DFT results

| crystal | space group | functional | result |
|---|---|---|---|
| NiZnSrF6 | P-31c, #163 | r²SCAN+U | average QTAIM atomic volume of Sr 17.6 Å^3; average QTAIM atomic volume of Zn 8.5 Å^3; average QTAIM atomic volume of Ni 8.7 Å^3; average QTAIM atomic volume of F 15.2 Å^3 |
| CeBaN2 | P63/mmc, #194 | DFT-HSE06 | calculated band gap E_g 1.51 eV |